Computed values

orthorhombic GaMg$_{5}$Sc$_{6}$ in Cmmm by r²SCAN → ρλ along the worst axis 21.6 ×10⁻¹⁶ Ω m², spin polarization P of the electric current -3 %